At the DFT (r2SCAN) level, Rh3 Ti1 (111) [Pm-3m, No. 221] (6.6 Å film) shows a surface energy γ of 2.39 J m-2.

According to DFT (LDA), Cd1 P1 Sb1 (100) [C2, No. 5] (6.6 Å film) (remark: doubtful: it includes the strain energy of another functional's geometry) has a surface energy γ of 0.72 J m-2.

At the hybrid DFT (HSE06) level, Cu2 In1 S2 Se1 (010) [Cc, No. 9] (11.6 Å film) (remark: doubtful: it includes the strain energy of another functional's geometry) shows a surface energy γ of 0.48 J m-2.

According to DFT-PBEsol, Cd2 O1 Rb2 Se2 (010) [C2/m, No. 12] (4.3 Å film) has a surface energy γ of 0.36 J m-2.

According to MACE-MPA-0 (machine-learned potential), the (10-10) surface of Zr2Ni4InGa [P-3m1] (10.8 Å film) has a surface energy γ of 2.00 J m-2.

According to HSEsol, Ba1 Ca1 F2 (10-10) [R-3m, No. 166] (6.3 Å film) (remark: doubtful: it includes the strain energy of another functional's geometry) has a surface energy γ of 0.55 J m-2.

At the PET-OMat-S (machine-learned potential) level, the (100) surface of MgScHf [P4/nmm] (7.9 Å film) shows a surface energy γ of 1.24 J m-2.

According to HISS+SOC, Ge1 Hg1 Te4 Tl2 (001) [I-42m, No. 121] (10.5 Å film) (remark: doubtful: it includes the strain energy of another functional's geometry) has a surface energy γ of 0.54 J m-2.

At the SevenNet-0 (machine-learned potential) level, Au1 Ni1 Ti2 (110) [P4mm, No. 99] (6.7 Å film) shows a surface energy γ of 1.35 J m-2.

At the DFT (LDA) level, Al1 As4 B3 (11-20) [R3m, No. 160] (8.7 Å film) (remark: doubtful: it includes the strain energy of another functional's geometry) shows a surface energy γ of 1.06 J m-2.

At the HSEsol level, Au3 Cu7 (100) [C2/m, No. 12] (19.9 Å film) (remark: doubtful: it includes the strain energy of another functional's geometry) shows a surface energy γ of 1.51 J m-2.

According to r2SCAN+D3(BJ)-ATM, L10 VPt (101) (6.6 Å film) has a surface energy γ of 2.62 J m-2.